First-principles data

amorphous Si3N4 with 4.3×10¹⁴ cm⁻² NH2 and 4.3×10¹⁴ cm⁻² NH, reaction N-H* + MoCl5 → N-MoCl4* + HCl at a full inhibitor layer of CF3C2H4SH (bound by CF3C2H4SH + NH2* → C3H4SF3* + NH3; 3.4 per nm²), 1.16 nm² cell by HSE06-D3(BJ)//r²SCAN+rVV10 (remark: not checked against measurements; its edge-sharing tetrahedra may be unusually reactive; one patch of a glass that a learned potential made; the separated products may be too high; the slab has a lower form) => reaction energy (from the separated reactants to the separated products) 0.04 eV
free pair of neutral helium and titanium atoms, lowest electronic state found by scalar-relativistic r²SCAN => highest occupied orbital energy (0.05 Å apart) -3.87 eV, highest occupied orbital energy (0.07 Å apart) -3.71 eV, highest occupied orbital energy (0.1 Å apart) -3.46 eV, highest occupied orbital energy (0.125 Å apart) -3.81 eV, highest occupied orbital energy (0.15 Å apart) -3.32 eV, highest occupied orbital energy (0.2 Å apart) -2.73 eV
non-crystalline SiO2 with 4.1 surface OH groups per square nanometer, reaction [C2H3O2]* + Mo(CO)6 → [C2H3O2]Mo(CO)5* + CO at a full inhibitor layer of acetic acid (bound by AcOH + OH* → C2H3O2* + H2O; 3.4 per nm²), less one molecule per cell,, 1.45 nm² cell, gas at 10 Pa by transition-state theory on optB88-vdW//r²SCAN+rVV10 (remark: not checked against measurements; one patch of a glass that a learned potential made; the slab has a lower form; with estimated vibrations) => log10 of the net rate per site in s⁻¹, ignoring competing reactions (150 °C) -7.8, log10 of the net rate per site in s⁻¹, ignoring competing reactions (250 °C) -6.1, log10 of the net rate per site in s⁻¹, ignoring competing reactions (350 °C) -5.0
dissociation step *Zn(C2H5)2 → *Zn(C2H5) + *C2H5 on the (111) facet of Cu by harmonic transition-state theory on r²SCAN+rVV10//rev-vdW-DF2 (remark: the same calculation in rev-vdW-DF2 missed its lab check on barriers; it probably has a faster way to split; no saddle, as the path falls straight to the products; a reactant or product has no intact minimum) => log10 of the backward rate constant in s⁻¹ (300 °C, per site at unit coverages) 9.8